Task: estimate the WC result for IrCo2Nb (space group Fm-3m, no. 225).
Answer: average DOS within approximately ±0.2 eV of the Fermi level 2.221 states/eV per atom, mean magnitude of the group velocity on the Fermi surface 1.697 10⁵ m/s, spin polarization around the Fermi energy -56.22 % and maximum site-projected spin moment 1.113 μB

Task: estimate the DFT-HSE06 result for AgZrGe (space group I4/mmm, no. 139) (on the lattice of ZrCuGe).
Answer: average DOS within approximately ±0.2 eV of the Fermi level 0.206 states/eV per atom

Task: estimate the r²SCAN+rVV10 result for TaWRuNi5 (space group Amm2).
Answer: average DOS within approximately ±0.2 eV of the Fermi level 0.621 states/eV per atom

Q: What does BEEF-vdW give for Cu3Co5 (space group R-3m, no. 166) (+2.25% biaxial strain in the (0001) plane)?
A: The average DOS within approximately ±0.2 eV of the Fermi level is 1.096 states/eV per atom, the spin polarization around the Fermi energy is -74.14 % and the maximum site-projected spin moment is 1.680 μB.